Simulation summary

Calculations on the trigonal Zn2MgP2(11-20) surface (No. 164) (3.9 Å film) with TASK yield an electron affinity (EA) of 2.52 eV.
Calculations on the (010) surface of Sn4OF6 (P212121) (10.7 Å film) with HISS+SOC yield an electron affinity (EA) of 2.00 eV.
With r2SCAN+rVV10, we obtain for the ilmenite-type TiNiO3(11-20) surface (5.0 Å film) (remark: not the ground state) an electron affinity (EA) of 5.09 eV.
Calculations on a sheet of HfZr2S3Se3 (R3) (2 layers) with LDA (remark: doubtful) yield an electron affinity (EA) of 5.57 eV.
Calculations on a (10-10) film of MgCd3Zn2S6 (about 12 Å thick ({11-20} on the underlying hexagonal axes)) with TM yield an electron affinity (EA) of 3.90 eV.
Calculations on the rhombohedral Al2Ga3N2As3(11-20) surface (No. 160) (7.3 Å film) with PBEsol yield an electron affinity (EA) of 4.00 eV.
With PBEsol, we obtain for the orthorhombic CsC(010) surface (No. 62) (9.8 Å film) (remark: doubtful: the cells may differ in a second way, such as a distortion that only some of them made, so their differences needn't come from the stated change) an electron affinity (EA) of 0.60 eV.
With HSE06, we obtain for the (010) surface of PbSnS2 (C2/m) (16.4 Å film) (remark: doubtful: the cells may differ in a second way, such as a distortion that only some of them made, so their differences needn't come from the stated change) an electron affinity (EA) of 3.35 eV.
With HSE06, we obtain for the orthorhombic ordered Cd0.4Hg0.6Te(100) surface (No. 44) (9.2 Å film) an electron affinity (EA) of 3.94 eV.
Calculations on the orthorhombic PdRbCsS2(100) surface (No. 44) (11.0 Å film) with rVV10 yield an electron affinity (EA) of 2.26 eV.
Calculations on the triclinic ScSeS(100) surface (No. 2) (3.7 Å film) with r2SCAN yield an electron affinity (EA) of 4.56 eV.
With HSE06, we obtain for the monoclinic Cu2MgSiSe3Te(010) surface (No. 8) (8.2 Å film) an electron affinity (EA) of 3.59 eV.
Calculations on the tetragonal ThNCl(100) surface (No. 129) (12.1 Å film) with optPBE-vdW yield an electron affinity (EA) of 2.37 eV.
Calculations on the (10-11) surface of ilmenite-type ZnGeO3 (R-3) (8.2 Å film) with LDA yield an electron affinity (EA) of 5.37 eV.
Calculations on the monoclinic VTiO4(001) surface (No. 12) (18.5 Å film) with r2SCAN yield an electron affinity (EA) of 5.85 eV.
With HISS, we obtain for a sheet of TaWReS6 an electron affinity (EA) of 4.27 eV.
With r2SCAN, we obtain for the (001) surface of SrNiO3 (Pnma) (5.3 Å film) an electron affinity (EA) of 5.18 eV.
With HISS+SOC, we obtain for the cubic IrCs3H6(110) surface (No. 225) (6.3 Å film) an electron affinity (EA) of 1.01 eV.
With HISS, we obtain for Tl substituting for Si in a sheet of ScSiSe3 (1 in 8) an electron affinity (EA) of 5.19 eV.
With HISS+SOC, we obtain for an I_Cl center in a sheet of SbSeCl (1 in 12) (remark: doubtful) an electron affinity (EA) of 4.46 eV.
With PBEsol, we obtain for the (100) surface of Cd2SnGeAs4 (I-42m) (8.8 Å film) an electron affinity (EA) of 4.80 eV.
With PBEsol, we obtain for the monoclinic ordered In0.8Al0.2P0.4As0.6(010) surface (No. 8) (8.4 Å film) an electron affinity (EA) of 3.99 eV.
Calculations on a sheet of Hf2S3Te with PBEsol yield an electron affinity (EA) of 5.10 eV.
With r2SCAN, we obtain for the beta-KBH4(001) surface (16.3 Å film) an electron affinity (EA) of 0.52 eV.